Simulation summary

With r²SCAN, we obtain for an O atom (bonded to 3 In; 3.81 Å from the defect) (the lower in shift of 2 such) at interstitial H (charge -1; as a hydroxyl; nearest metals In at 2.6 Å, In at 2.7 Å, In at 2.8 Å, In at 2.8 Å and In at 3.1 Å) in In$_{2}$O$_{3}$ in the amorphous phase (remark: not checked against measurements; a learned potential made the glass; it may ionize in a larger cell; metals trap two of the electrons, and in HSE06 such forms are almost never as stable as charge +1; includes a lasting rearrangement of the glass; without the cell's charged background, about 0.2 eV higher per unit of positive charge; with the core hole its sign may differ) an initial-state O 1s core-level binding energy shift relative to the O average in the defect-free film of -0.55 eV and an initial-state chemical shift of the O 1s XPS binding energy from the same atom's defect-free value of 0.04 eV. With r²SCAN, we obtain for an O atom (bonded to 1 In and 3 Ga; 2.63 Å from the defect) at an O vacancy (charge +2; the missing O was bonded to 1 In, 1 Ga and 1 Zn; nearest metals Ga at 2.1 Å, Zn at 2.1 Å, In at 2.5 Å, Ga at 3.0 Å and Zn at 3.4 Å) in InGaZnO$_{4}$ in the amorphous phase (remark: not checked against measurements; a learned potential made the glass; without the cell's charged background, about 0.2 eV higher per unit of positive charge; with the core hole its sign may differ) an initial-state O 1s core-level binding energy shift relative to the O average in the defect-free film of 0.59 eV and an initial-state chemical shift of the O 1s XPS binding energy from the same atom's defect-free value of 0.25 eV. With r²SCAN, we obtain for an O atom (bonded to 1 In, 1 Ga and 1 Zn; to 2 In, 1 Ga and 1 Zn without the defect; 3.43 Å from the defect) at an O vacancy holding one H (charge -1; as H on metal; the missing O was bonded to 3 In; nearest metals In at 1.5 Å, In at 2.2 Å, Ga at 2.5 Å, In at 2.7 Å and In at 3.5 Å) in amorphous In-Ga-Zn-O (In:Ga:Zn = 3:1:2) (remark: not checked against measurements; a learned potential made the glass; it may ionize in a larger cell; metals trap two of the electrons, and in HSE06 such forms are almost never as stable as charge +1; includes a lasting rearrangement of the glass; without the cell's charged background, about 0.2 eV higher per unit of positive charge; with the core hole its sign may differ) an initial-state O 1s core-level binding energy shift relative to the O average in the defect-free film of 0.12 eV and an initial-state chemical shift of the O 1s XPS binding energy from the same atom's defect-free value of -0.40 eV. With r²SCAN, we obtain for an O atom (bonded to 1 Ga and 2 Zn; 3.70 Å from the defect) at an O vacancy (charge +2; the missing O was bonded to 1 In and 2 Zn; nearest metals In at 2.1 Å, Zn at 2.3 Å, Zn at 3.0 Å, Ga at 3.3 Å and Zn at 3.4 Å) in amorphous In-Ga-Zn-O (In:Ga:Zn = 1:3:6) (remark: not checked against measurements; a learned potential made the glass; without the cell's charged background, about 0.2 eV higher per unit of positive charge; with the core hole its sign may differ) an initial-state O 1s core-level binding energy shift relative to the O average in the defect-free film of -0.08 eV and an initial-state chemical shift of the O 1s XPS binding energy from the same atom's defect-free value of 0.28 eV. Calculations on an O atom (bonded to 4 In; 3.27 Å from the defect) at an O vacancy (charge +2; the missing O was bonded to 2 In, 1 Ga and 1 Zn; nearest metals Zn at 2.5 Å, In at 2.8 Å, Ga at 2.8 Å, In at 3.3 Å and In at 3.5 Å) in amorphous In-Ga-Zn oxide (In:Ga:Zn = 3:2:1) with r²SCAN (remark: not checked against measurements; a learned potential made the glass; includes a lasting rearrangement of the glass; without the cell's charged background, about 0.2 eV higher per unit of positive charge; with the core hole its sign may differ) yield an initial-state O 1s core-level binding energy shift relative to the O average in the defect-free film of -0.39 eV and an initial-state chemical shift of the O 1s XPS binding energy from the same atom's defect-free value of 0.07 eV. With r²SCAN, we obtain for an O atom (bonded to 2 Ga and 2 Zn; 3.25 Å from the defect) at an O vacancy (charge 0; the missing O was bonded to 2 In and 2 Zn; nearest metals Zn at 1.6 Å, Zn at 1.9 Å, In at 2.1 Å, In at 2.5 Å and Ga at 3.4 Å) in amorphous In-Ga-Zn-O (In:Ga:Zn = 2:1:1) (remark: not checked against measurements; a learned potential made the glass; with the core hole its sign may differ) an initial-state O 1s core-level binding energy shift relative to the O average in the defect-free film of 0.52 eV and an initial-state chemical shift of the O 1s XPS binding energy from the same atom's defect-free value of 0.06 eV. Calculations on an O atom (bonded to 1 Ga and 3 Zn; 2.68 Å from the defect) at an O vacancy holding two H (charge 0; as two H on metals; the missing O was bonded to 2 Ga and 1 Zn; nearest metals Ga at 1.7 Å, Zn at 1.9 Å, Ga at 2.9 Å, Zn at 3.4 Å and Zn at 3.6 Å) in amorphous oxide of Ga and Zn in the atomic ratio 1:5 with r²SCAN (remark: not checked against measurements; a learned potential made the glass; includes a lasting rearrangement of the glass; with the core hole its sign may differ) yield an initial-state O 1s core-level binding energy shift relative to the O average in the defect-free film of -0.24 eV and an initial-state chemical shift of the O 1s XPS binding energy from the same atom's defect-free value of -0.81 eV. With r²SCAN, we obtain for an O atom (bonded to 3 Ga and 1 Zn; 3.27 Å from the defect) at interstitial H (charge -1; as a hydroxyl; nearest metals Zn at 2.3 Å, Ga at 2.4 Å, Ga at 2.4 Å, In at 2.8 Å and In at 3.2 Å) in amorphous In-Ga-Zn-O (In:Ga:Zn = 1:3:2) (remark: not checked against measurements; a learned potential made the glass; metals trap two of the electrons, and in HSE06 such forms are almost never as stable as charge +1; includes a lasting rearrangement of the glass; without the cell's charged background, about 0.2 eV higher per unit of positive charge; with the core hole its sign may differ) an initial-state O 1s core-level binding energy shift relative to the O average in the defect-free film of 0.87 eV and an initial-state chemical shift of the O 1s XPS binding energy from the same atom's defect-free value of 0.03 eV. Calculations on an O atom (bonded to 4 In; 2.48 Å from the defect) at an O vacancy holding two H (charge +2; as one H on metal and a hydroxyl; the missing O was bonded to 4 In; nearest metals In at 1.9 Å, In at 2.2 Å, In at 2.3 Å, In at 2.3 Å and Zn at 3.5 Å) in amorphous In-Zn oxide (In:Zn = 1:1) with r²SCAN (remark: not checked against measurements; a learned potential made the glass; without the cell's charged background, about 0.2 eV higher per unit of positive charge; with the core hole its sign may differ) yield an initial-state O 1s core-level binding energy shift relative to the O average in the defect-free film of 0.43 eV and an initial-state chemical shift of the O 1s XPS binding energy from the same atom's defect-free value of 0.27 eV. With r²SCAN, we obtain for an O atom (bonded to 1 In, 1 Ga and 1 Zn; 2.74 Å from the defect) at interstitial H (charge +1; as a hydroxyl; nearest metals Ga at 2.3 Å, Zn at 2.4 Å, Ga at 2.5 Å, Ga at 2.9 Å and In at 3.3 Å) in amorphous In-Ga-Zn-O (In:Ga:Zn = 2:1:2) (remark: not checked against measurements; a learned potential made the glass; includes a lasting rearrangement of the glass; without the cell's charged background, about 0.2 eV higher per unit of positive charge; with the core hole its sign may differ) an initial-state O 1s core-level binding energy shift relative to the O average in the defect-free film of -0.10 eV and an initial-state chemical shift of the O 1s XPS binding energy from the same atom's defect-free value of -0.01 eV. Calculations on an O atom (bonded to 4 In; 2.77 Å from the defect) at an O vacancy holding one H (charge +1; as H on metal; the missing O was bonded to 4 In; nearest metals In at 2.0 Å, In at 2.1 Å, In at 2.2 Å, In at 2.8 Å and In at 3.7 Å) in amorphous In-Ga-Zn oxide (In:Ga:Zn = 4:1:1) with r²SCAN (remark: not checked against measurements; a learned potential made the glass; without the cell's charged background, about 0.2 eV higher per unit of positive charge; with the core hole its sign may differ) yield an initial-state O 1s core-level binding energy shift relative to the O average in the defect-free film of 0.01 eV and an initial-state chemical shift of the O 1s XPS binding energy from the same atom's defect-free value of 0.23 eV. Calculations on an O atom (bonded to 2 In, 1 Ga and 1 Zn; 2.77 Å from the defect) at an O vacancy holding one H (charge +1; as H on metal; the missing O was bonded to 1 In, 1 Ga and 2 Zn; nearest metals Ga at 1.8 Å, Zn at 2.0 Å, Zn at 2.4 Å, In at 2.6 Å and Zn at 3.5 Å) in amorphous In-Ga-Zn-O (In:Ga:Zn = 2:1:3) with r²SCAN (remark: not checked against measurements; a learned potential made the glass; without the cell's charged background, about 0.2 eV higher per unit of positive charge; with the core hole its sign may differ) yield an initial-state O 1s core-level binding energy shift relative to the O average in the defect-free film of 0.18 eV and an initial-state chemical shift of the O 1s XPS binding energy from the same atom's defect-free value of 0.03 eV. Calculations on an O atom (bonded to 1 In and 4 Zn; 2.73 Å from the defect) at interstitial H (charge -1; as H on metal; nearest metals Zn at 1.7 Å, Zn at 1.7 Å, Zn at 2.9 Å, In at 2.9 Å and Zn at 3.1 Å) in amorphous oxide of In and Zn in the atomic ratio 1:3 with r²SCAN (remark: not checked against measurements; a learned potential made the glass; usually not the lowest form at this charge; without the cell's charged background, about 0.2 eV higher per unit of positive charge; with the core hole its sign may differ) yield an initial-state O 1s core-level binding energy shift relative to the O average in the defect-free film of 0.02 eV and an initial-state chemical shift of the O 1s XPS binding energy from the same atom's defect-free value of -0.32 eV. Calculations on an O atom (bonded to 2 In and 2 Ga; 2.78 Å from the defect) at an O vacancy (charge +2; the missing O was bonded to 2 In and 2 Ga; nearest metals In at 2.1 Å, Ga at 2.4 Å, Ga at 2.5 Å, In at 2.5 Å and Ga at 3.6 Å) in amorphous oxide of In and Ga in the atomic ratio 1:2 with r²SCAN (remark: not checked against measurements; a learned potential made the glass; without the cell's charged background, about 0.2 eV higher per unit of positive charge; with the core hole its sign may differ) yield an initial-state O 1s core-level binding energy shift relative to the O average in the defect-free film of 0.07 eV and an initial-state chemical shift of the O 1s XPS binding energy from the same atom's defect-free value of 0.23 eV. With r²SCAN, we obtain for an O atom (neighbours Zn at 1.97 Å (which has 4 O), In at 2.20 Å (5 O), In at 2.27 Å (7 O), In at 2.37 Å (6 O); 2.76 Å from the defect) at an O vacancy (charge +2; the missing O was bonded to 3 In; nearest metals In at 2.1 Å, In at 2.6 Å, In at 3.4 Å, In at 3.5 Å and In at 3.5 Å) in amorphous In-Zn oxide (In:Zn = 2:1) (remark: not checked against measurements; a learned potential made the glass; without the cell's charged background, about 0.2 eV higher per unit of positive charge; with the core hole its sign may differ) an initial-state O 1s core-level binding energy shift relative to the O average in the defect-free film of 0.31 eV and an initial-state chemical shift of the O 1s XPS binding energy from the same atom's defect-free value of 0.52 eV. With r²SCAN, we obtain for an O atom (bonded to 3 Ga; 2.53 Å from the defect) at an O vacancy holding one H (charge +1; as H on metal; the missing O was bonded to 3 Ga; nearest metals Ga at 1.8 Å, Ga at 1.9 Å, Ga at 2.4 Å, Ga at 3.3 Å and Ga at 3.6 Å) in amorphous Ga2O3 (remark: not checked against measurements; a learned potential made the glass; without the cell's charged background, about 0.2 eV higher per unit of positive charge; with the core hole its sign may differ) an initial-state O 1s core-level binding energy shift relative to the O average in the defect-free film of 0.13 eV and an initial-state chemical shift of the O 1s XPS binding energy from the same atom's defect-free value of 0.15 eV. Calculations on an O atom (bonded to 3 In; to 3 In and 1 Zn without the defect; 2.49 Å from the defect) at an O vacancy (charge +2; the missing O was bonded to 2 In and 1 Ga; nearest metals Ga at 1.9 Å, In at 2.2 Å, In at 2.2 Å, In at 3.4 Å and In at 3.8 Å) in amorphous In-Ga-Zn oxide (In:Ga:Zn = 3:1:1) with r²SCAN (remark: not checked against measurements; a learned potential made the glass; includes a lasting rearrangement of the glass; without the cell's charged background, about 0.2 eV higher per unit of positive charge; with the core hole its sign may differ) yield an initial-state O 1s core-level binding energy shift relative to the O average in the defect-free film of -0.29 eV and an initial-state chemical shift of the O 1s XPS binding energy from the same atom's defect-free value of 0.13 eV. With r²SCAN, we obtain for an O atom (bonded to 3 In and 1 Ga; 2.72 Å from the defect) at an O vacancy holding two H (charge 0; as two H on metals; the missing O was bonded to 1 In and 2 Ga; nearest metals Ga at 1.9 Å, Ga at 2.0 Å, In at 2.3 Å, In at 3.2 Å and Ga at 3.2 Å) in amorphous oxide of In and Ga in the atomic ratio 3:1 (remark: not checked against measurements; a learned potential made the glass; with the core hole its sign may differ) an initial-state O 1s core-level binding energy shift relative to the O average in the defect-free film of -0.22 eV and an initial-state chemical shift of the O 1s XPS binding energy from the same atom's defect-free value of 0.04 eV. With r²SCAN, we obtain for an O atom (bonded to 2 Ga and 1 Zn; 3.08 Å from the defect) at an O vacancy holding one H (charge +1; as H on metal; the missing O was bonded to 2 Ga and 1 Zn; nearest metals Ga at 1.7 Å, Zn at 2.9 Å, Ga at 3.0 Å, Zn at 3.4 Å and Zn at 3.4 Å) in amorphous oxide of Ga and Zn in the atomic ratio 1:2 (remark: not checked against measurements; a learned potential made the glass; without the cell's charged background, about 0.2 eV higher per unit of positive charge; with the core hole its sign may differ) an initial-state O 1s core-level binding energy shift relative to the O average in the defect-free film of 0.25 eV and an initial-state chemical shift of the O 1s XPS binding energy from the same atom's defect-free value of 0.15 eV. With r²SCAN, we obtain for an O atom (bonded to 1 In and 3 Ga; 2.55 Å from the defect) at interstitial H (charge -1; as a hydroxyl; nearest metals Ga at 2.3 Å, Ga at 2.4 Å, In at 2.6 Å, Ga at 2.8 Å and Ga at 3.0 Å) in amorphous oxide of In and Ga in the atomic ratio 1:5 (remark: not checked against measurements; a learned potential made the glass; metals trap two of the electrons, and in HSE06 such forms are almost never as stable as charge +1; without the cell's charged background, about 0.2 eV higher per unit of positive charge; with the core hole its sign may differ) an initial-state O 1s core-level binding energy shift relative to the O average in the defect-free film of -0.16 eV and an initial-state chemical shift of the O 1s XPS binding energy from the same atom's defect-free value of -0.51 eV. With r²SCAN, we obtain for an O atom (bonded to 1 In and 2 Ga; 3.04 Å from the defect) at interstitial H (charge -1; as a hydroxyl; nearest metals Ga at 2.4 Å, Zn at 2.6 Å, In at 2.8 Å, In at 2.9 Å and Ga at 3.2 Å) in amorphous In-Ga-Zn-O (In:Ga:Zn = 1:4:1) (remark: not checked against measurements; a learned potential made the glass; metals trap two of the electrons, and in HSE06 such forms are almost never as stable as charge +1; without the cell's charged background, about 0.2 eV higher per unit of positive charge; with the core hole its sign may differ) an initial-state O 1s core-level binding energy shift relative to the O average in the defect-free film of 0.00 eV and an initial-state chemical shift of the O 1s XPS binding energy from the same atom's defect-free value of -0.26 eV. With r²SCAN, we obtain for an O atom (neighbours Ga at 2.03 Å (which has 5 O), Zn at 2.07 Å (4 O), In at 2.13 Å (6 O), In at 2.25 Å (5 O); 2.52 Å from the defect) at an O vacancy holding two H (charge 0; as two H on metals; the missing O was bonded to 2 In and 1 Ga; nearest metals Ga at 1.8 Å, In at 2.1 Å, Zn at 3.0 Å, In at 3.2 Å and Zn at 3.4 Å) in amorphous In-Ga-Zn oxide (In:Ga:Zn = 5:1:6) (remark: not checked against measurements; a learned potential made the glass; includes a lasting rearrangement of the glass; with the core hole its sign may differ) an initial-state O 1s core-level binding energy shift relative to the O average in the defect-free film of -0.39 eV and an initial-state chemical shift of the O 1s XPS binding energy from the same atom's defect-free value of -0.74 eV. With r²SCAN, we obtain for an O atom (bonded to 3 In and 1 Zn; 3.66 Å from the defect) at interstitial H (charge +1; as a hydroxyl; nearest metals In at 2.6 Å, In at 2.6 Å, Ga at 2.7 Å, In at 3.1 Å and Zn at 3.2 Å) in amorphous In-Ga-Zn-O (In:Ga:Zn = 10:1:1) (remark: not checked against measurements; a learned potential made the glass; without the cell's charged background, about 0.2 eV higher per unit of positive charge; with the core hole its sign may differ) an initial-state O 1s core-level binding energy shift relative to the O average in the defect-free film of 0.42 eV and an initial-state chemical shift of the O 1s XPS binding energy from the same atom's defect-free value of 0.06 eV. With r²SCAN, we obtain for an O atom (bonded to 1 In, 2 Ga and 1 Zn; 3.48 Å from the defect) at an O vacancy (charge 0; the missing O was bonded to 3 In; nearest metals In at 1.6 Å, In at 2.0 Å, In at 2.2 Å, Ga at 3.0 Å and Zn at 3.2 Å) in amorphous In-Ga-Zn-O (In:Ga:Zn = 4:2:3) (remark: not checked against measurements; a learned potential made the glass; with the core hole its sign may differ) an initial-state O 1s core-level binding energy shift relative to the O average in the defect-free film of 0.75 eV and an initial-state chemical shift of the O 1s XPS binding energy from the same atom's defect-free value of 0.05 eV.